DFT results

the Co4IrRu(010) surface (space group Amm2) (film 5.2 angstroms in thickness) was studied in HSE06 (remark: doubtful: it includes the strain energy of another functional's geometry), where its γ_surf equals 2.09 J m-2.
Within PET-OMAD-S (machine-learned potential), the NiMgO3(0001) surface (space group R-3) (film 9.0 angstroms in thickness) is found to have a γ_surf of 0.79 J m-2.
the RuMo2V3(010) surface (space group Cmmm) (film 6.4 angstroms in thickness) was studied in HSE06 (remark: doubtful: it includes the strain energy of another functional's geometry), where its γ_surf equals 3.18 J m-2.
The (110) surface of Ca5Zn4Ga (space group P4/mmm) (10.2 Å film) was studied in PBEsol, where its γ_surf equals 0.75 J m-2.
the Mn2TaSi(110) surface (space group Fm-3m) (film 6.2 angstroms in thickness) was studied in HISS (remark: doubtful: it includes the strain energy of another functional's geometry), where its γ_surf equals 1.00 J m-2.
Within HSE06, the (100) surface of Sn5As4P (space group I4/mmm) (4.0 Å film) (remark: doubtful: it includes the strain energy of another functional's geometry) is found to have a γ_surf of 0.31 J m-2.
the WNb(010) surface (space group Cmmm) (film 6.8 angstroms in thickness) was studied in rMS-RPBEl, where its γ_surf equals 2.90 J m-2.
Within PBEsol, the GaCoMo(110) surface (space group I4mm) (film 13.7 angstroms in thickness) is found to have a γ_surf of 2.28 J m-2.
Within r2SCAN, the (001) surface of Ba3Si2As4 (space group C2/c) (12.9 Å film) is found to have a γ_surf of 0.38 J m-2.
the IrCoLaGe2(100) surface (space group I-4m2) (film 8.2 angstroms in thickness) was studied in GAM (remark: doubtful: it includes the strain energy of another functional's geometry), where its γ_surf equals 1.26 J m-2.
the Ni2LaGeSb(110) surface (space group P4/nmm) (film 8.6 angstroms in thickness) was studied in HSE06 (remark: doubtful: it includes the strain energy of another functional's geometry), where its γ_surf equals 1.24 J m-2.
Within PBEsol, the Cu3Ag7(110) surface (space group P4/mmm) (film 8.1 angstroms in thickness) is found to have a γ_surf of 1.25 J m-2.
The (11-20) surface of MgZnGa (space group P-6m2) (6.5 Å film) was studied in PBEsol, where its γ_surf equals 0.90 J m-2.
the AlZn2La3(110) surface (space group P4/mmm) (film 5.2 angstroms in thickness) was studied in PBEsol, where its γ_surf equals 0.92 J m-2.
the AlV3(010) surface (space group Cmmm) (film 8.5 angstroms in thickness) was studied in HSE06 (remark: doubtful: it includes the strain energy of another functional's geometry), where its γ_surf equals 2.01 J m-2.
The (11-20) surface of Y2RhZn6 (space group P-3m1) (8.4 Å film) was studied in PBEsol, where its γ_surf equals 1.40 J m-2.